Simulation summary

Compound & Space group & Case & Method & Result \\
\hline
BaSr$_2$O$_3$ & P$\bar{3}$m1 & ordering with P$\bar{3}$m1 symmetry, 17% of pairs unlike & SevenNet-l3i5 (machine-learned potential) & E$_{form}$ -2.6 eV/atom \\
RuNiGeSi & P2$_1$ & uniaxial [010] strain of +0.5% & PBE & strain energy E$_s$ 0.165 meV per atom; uniaxial stress (tension positive) 0.788 GPa \\